First-principles data

formula  symmetry  case  method  remark  result
perfect crystal of C11b WSi2  -  smallest cell, too small to slip, elongated along the normal to (101) at 0 K without lateral cell relaxation or shear, tensile stress counted positive  r2SCAN  -  normal component of stress at 0% extension 0.0 GPa; normal component of stress at 3% extension 13.0 GPa; normal component of stress at 6% extension 23.4 GPa; normal component of stress at 9% extension 31.4 GPa; normal component of stress at 12% extension 37.2 GPa; normal component of stress at 15% extension 41.4 GPa
dissociation of adsorbed SiClI into SiI* and Cl* on Si-terminated CoSi2(111)  -  -  r2SCAN+rVV10//rev-vdW-DF2  not checked against measurements  reaction energy with each species adsorbed separately -0.26 eV
the gas-phase dissociative ionization e⁻ + NO → N + O⁺ + 2 e⁻  -  -  ωB97M-V//ωB97X-D3(BJ)  not checked against measurements; unsure, as CCSD(T) disagrees  thermodynamic energy threshold E_thr at 0 K 20.35 eV
bare NiSi(010), in the setting Pnma, whose b is the shortest axis  -  Ga atom (bonded to 3 C, and to 2 Ni of the surface) of intact adsorbed GaMe3, coverage 0.89 per nm²  PBEsol ΔSCF on r2SCAN+rVV10 geometries  its lab check passed, but had no case like this; the thin slab distorts; the surface is metastable, as it has a lower form; its calibration, in a metal, may not carry over; at best metastable, as a reacted form is lower  Fermi-referenced Ga 2p3/2 XPS binding energy calibrated to a single measured peak 1116.13 eV
Mo(CO)6 on freestanding 1L-WSe2  -  adsorbed as the whole molecule, 0.66 per square nanometre  r2SCAN+rVV10  -  Q_Bader(adsorbate), net -0.04 e; vacuum-level change caused by the adsorbate -0.03 eV
conversion of the ring species cyclo[CH2CH2CH2CHCH]* to cyclo[CH2CH2CHCHCH]* with release of H* onto Al/Ni-terminated NiAl(110)  -  -  rev-vdW-DF2  not checked against measurements  reaction energy with each species adsorbed separately 0.42 eV
otherwise H-terminated Si(111)  -  reaction I* + H* → HI(g) (recombinative desorption) at two neighbouring top atoms (Si-I and Si-H), cell cross-section 1.15 nm² parallel to the surface  RPBE//r2SCAN+rVV10  not checked against measurements  ΔE_rxn (separated products) 2.79 eV
Ba-doped m-HfO2 (P21/c), 3.12 cat% Ba, with 1.56% compensating O vacancies  -  +2% biaxial strain relative to the polar phase's (001) plane, lowest-energy orientation for this phase, one Hf31BaO63 SQS cell  r2SCAN+rVV10  -  mean Born dynamical charge of Ba 2.90 e; mean Born dynamical charge of Hf 5.12 e; mean Born dynamical charge of O -2.57 e
L21 LuCu2In  -  -  RPBE  not checked against measurements  e-ph coupling constant 0.329; transport electron-phonon coupling constant λtr 0.349; ωln (log-averaged phonon frequency) 9.96 meV
isolated neutral Na–P diatomic system  -  lowest-energy state found, with respect to the isolated atoms  scalar-relativistic r2SCAN  not checked against measurements  interatomic potential at 0.1 Å 12194.7 eV; interatomic potential at 0.125 Å 8563.0 eV; interatomic potential at 0.15 Å 6321.3 eV; interatomic potential at 0.2 Å 3740.8 eV; interatomic potential at 0.25 Å 2358.0 eV; interatomic potential at 0.3 Å 1564.6 eV
F-covered α-cristobalite SiO2(101), 4.9 F per nm²  -  ligand transfer F* + AlCl(CH3)2 → CH3* + AlFCl(CH3), which hands CH3 to a top Si atom (originally bonded to 3 O and 1 F), simulation cell with a 1.63 nm² cross-section parallel to the surface  transition-state theory on ωB97M-V//r2SCAN+rVV10  r2SCAN+rVV10 missed its lab check on barriers; a higher saddle may lie on the way  log10 of the rate per vacant site in s⁻¹ for barrier crossing from the gas phase, 1 Torr and 150 °C -5.3; log10 of the rate per vacant site in s⁻¹ for barrier crossing from the gas phase, 1 Torr and 250 °C -4.4; log10 of the rate per vacant site in s⁻¹ for barrier crossing from the gas phase, 1 Torr and 350 °C -3.8; log10 of the rate coefficient in s⁻¹ for crossing the activation barrier from the adsorbed state, 150 °C 0.6; log10 of the rate coefficient in s⁻¹ for crossing the activation barrier from the adsorbed state, 250 °C 2.6; log10 of the rate coefficient in s⁻¹ for crossing the activation barrier from the adsorbed state, 350 °C 4.0
tBuNH2 adsorbed on bare W(110)  -  adsorbed as the whole molecule, 0.88 per square nanometre  r2SCAN+rVV10  -  Q_Bader(adsorbate), net 0.03 e; work function change upon adsorption -1.25 eV
alpha-tellurium dioxide  -  Cr_Te  DD-RSH-CAM  -  dNN(Cr–O) at q = +2 1.52 Å; displacement of Cr from the lattice site in charge state +2 0.48 Å; dNN(Cr–O) at q = +1 1.60 Å; displacement of Cr from the lattice site in charge state +1 0.39 Å; dNN(Cr–O) at q = 0 1.64 Å; displacement of Cr from the lattice site in charge state 0 0.38 Å
Ru(0001) slab with an ordered (2×2) overlayer of O adatoms in threefold hcp positions (¼ monolayer)  -  C atom (bonded to 2 H, N and C; one of 2 alike) of intact adsorbed SiMe3(NEt2), adsorbed at an areal density of 0.99/nm²  r2SCAN+rVV10  -  r(C-H) 1.10 Å; r(C-N) 1.46 Å; carbon–carbon bond length 1.52 Å; z − z(top heavy atom of the adsorbate-free surface) 2.4 Å
β-Si3N4(0001) with 6.0 NH2/nm² and 6.0 NH/nm²  -  band of the rock of CH3 bonded to N (the 3rd highest in wavenumber of 4 such; one mode per cell) at the reacting site after the step N-H* + SiMe3(NMe2) → N-SiMe2(NMe2)* + CH4, cell covering 1.5 square nanometres  r2SCAN+rVV10  such values missed their lab check in r2SCAN+rVV10; the product may have lower forms  harmonic frequency ω 1121 cm^-1; harmonic freq. (deuterated, H → D) 856 cm^-1
Ge(100)-(2×1) with one Cl on each dimer atom and adsorbed SiCl4  -  adsorbed as the whole molecule, 0.78 per square nanometre  r2SCAN+rVV10  -  Q_Bader(adsorbate), net 0.00 e; vacuum-level change caused by the adsorbate 0.02 eV
4H-silicon carbide  P63mc, No. 186  Mo_i, 4H phase, neutral defects at a density of 1×10^20 cm^-3, orientationally averaged  r2SCAN + T-matrix and Boltzmann transport  this method missed its lab check  lattice thermal conductivity reduction at 300 K 66 %; defect-induced thermal resistivity at 300 K 4.6 m K/kW
an isolated pair of neutral Cd atoms  -  lowest electronic state found, relative to the separate atoms  scalar-relativistic PBE0  not checked against measurements  interatomic potential at 0.8 Å 643.1 eV; interatomic potential at 0.9 Å 406.6 eV; interatomic potential at 1 Å 263.8 eV; interatomic potential at 1.1 Å 174.1 eV; interatomic potential at 1.2 Å 115.9 eV; interatomic potential at 1.3 Å 76.77 eV
second intermediate along the NH3-mediated Si–N hydrolysis pathway of an aqueous Si(OH)3-NHSiH3 cluster representing Si3N4  -  3 further explicit waters, etchant at 1 mol/L, associative path; at this point: adduct  B3LYP-D4/C-PCM  -  Si(central)–N(leaving) bond length 1.742 Å
an NbOI2-type monolayer of NbOBr2  -  at +1% biaxial strain, relaxed from a polar start  PBEsol with spin-orbit coupling  not checked against measurements  valence band maximum relative to the vacuum above (at X) -5.606 eV; CBM at Y vs. vacuum (top surface) -4.769 eV
the reaction CHNH* → HCN* + H* on Si/Ti-terminated Ti5Si3(0001)  -  -  rev-vdW-DF2  this method missed its lab check; the program warned about an electronic state  transition-state energy relative to the adsorbed reactant 0.75 eV
tetragonal (P42/nmc) ZrO2 co-doped with Al on 3.12% and Ga on 3.12% of the cation sites, with compensating vacancies on 1.56% of the O sites  -  0 GPa, Zr30AlGaO63 quasirandom supercell, single configuration  HSE06  the same calculation in r2SCAN+rVV10 missed its lab check  εr^S (static, mean) 45.5; ε_min^S (static, smallest principal value) 19.1; intermediate principal value of the clamped static dielectric tensor 47.6; largest eigenvalue of the static dielectric tensor at fixed strain 69.9
gas-phase dissociation CuCl(PMe3)⁺ → CuCl⁺ + PMe3  -  -  ωB97M-V//ωB97X-D3(BJ)  not checked against measurements; the double hybrid and the other functionals disagree  reaction energy for dissociation at 0 K 3.72 eV
(111) surface of TiN with a full oxygen overlayer where the next nitrogen layer would lie and hydrogen on every third oxygen atom  -  C atom (bonded to 3 H and Ga; one of 3 alike) of intact adsorbed GaMe3, adsorbed at an areal density of 1.08/nm²  r2SCAN+rVV10  an idealized termination  minimum C–H bond length 1.09 Å; length of the longest carbon–hydrogen bond 1.10 Å; r(C-Ga) 1.99 Å; z − z(top heavy atom of the adsorbate-free surface) 2.7 Å